DFT results

According to HSE06, C_Si near the 4H-SiC(11̄00)/SiO₂ interface (5.8 Å from interface 1 in a-SiO₂, coordinated by 4 O) (remark: one site in one model; includes a wider rearrangement of the stack; not converged with the cell's size; its depth differs with its charge; this method missed its lab check; includes rebonding) has a vertical level above valence band of 4H-SiC (charge +1 to 0) of 1.87 eV, a relaxation energy after the vertical transition (charge +1 to 0) of 1.87 eV and a mass-weighted displacement ΔQ between the charge states (+1/0) of 17.0 amu^½ Å.